Simulation summary

tetragonal BeAg2SiTe4 (space group I-42m, #121), temperature: 900, bands: hse06, carriers: holes, doping: 19
functional: perturbation theory (r2SCAN)
electronic contribution to the dielectric constant as entered in AMSET: 9.5

BiCdO3 (space group R3)
functional: perturbation theory (r2SCAN)
electronic contribution to the dielectric constant as entered in AMSET: 6.1

CaGeTe2 (space group R-3m), temperature: 300, bands: hse06, carriers: electrons, doping: 19
functional: perturbation theory (r2SCAN)
electronic contribution to the dielectric constant as entered in AMSET: 11.9

Zn3In2Te6 (space group C2), temperature: 900, bands: hse06, carriers: electrons, doping: 19
functional: perturbation theory (r2SCAN)
electronic contribution to the dielectric constant as entered in AMSET: 8.6

MgCd2Te3 (space group Cc)
functional: perturbation theory (r2SCAN)
electronic contribution to the dielectric constant as entered in AMSET: 6.4

trigonal Zn2CaP2 (space group P-3m1, #164)
functional: perturbation theory (r2SCAN)
electronic contribution to the dielectric constant as entered in AMSET: 9.6

hexagonal Zn2Ba2Sb2O (space group P63/mmc, #194)
functional: perturbation theory (r2SCAN)
electronic contribution to the dielectric constant as entered in AMSET: 10.6

CdGe2O5 (space group P-1)
functional: perturbation theory (r2SCAN)
electronic contribution to the dielectric constant as entered in AMSET: 3.9

Cd2SnSiAs4 (space group I-4)
functional: perturbation theory (r2SCAN)
electronic contribution to the dielectric constant as entered in AMSET: 12.6

In3AlP4 (space group I-42m), temperature: 900, bands: hse06, carriers: holes, doping: 19
functional: perturbation theory (r2SCAN)
electronic contribution to the dielectric constant as entered in AMSET: 8.9

monoclinic Ga2Ag2TeS3 (space group C2, #5)
functional: perturbation theory (r2SCAN)
electronic contribution to the dielectric constant as entered in AMSET: 7.1

monoclinic Ti4Pb2O9F2 (space group C2/m, #12)
functional: perturbation theory (r2SCAN+U)
electronic contribution to the dielectric constant as entered in AMSET: 5.3